Computed values

r2SCAN meta-GGA predicts that tetragonal KLiTe (P4/nmm, #129) has a formation energy of -1.27 eV/atom.

r2SCAN meta-GGA gives Ga4SnSb2Te (I-42m) a formation energy of -0.21 eV/atom.

r2SCAN+rVV10 predicts that triclinic Cd8Hg7S8Se8W (P1, #1) has a formation energy of -0.40 eV/atom.

r2SCAN meta-GGA predicts that monoclinic Al6Fe5Mn (C2/m, #12) has a formation energy of -0.20 eV/atom.

rev-vdW-DF2 gives trigonal Se2Sn3Te (P-3m1, #164) a formation energy of -0.41 eV/atom.

r2SCAN meta-GGA predicts that tetragonal B4NiPr (I4/mmm, #139) has a formation energy of -0.56 eV/atom.

r2SCAN+rVV10 gives antiperovskite BiCa3N a formation energy of -1.26 eV/atom.

HSE06+D3 predicts that rhombohedral Ga2MgS2Te2 (R-3m, #166) has a formation energy of -0.86 eV/atom.

r2SCAN meta-GGA predicts that monoclinic Ca4O5Zn (C2/m, #12) has a formation energy of -2.85 eV/atom.

r2SCAN meta-GGA predicts that monoclinic Ca8NNb8O24 (Pm, #6) (without spin polarization) has a formation energy of -2.99 eV/atom.

r2SCAN+rVV10 gives orthorhombic Br3InMg (Pnma, #62) a formation energy of -1.32 eV/atom.

r2SCAN meta-GGA predicts that tetragonal GaV8 (I4/mmm, #139) has a formation energy of -0.10 eV/atom.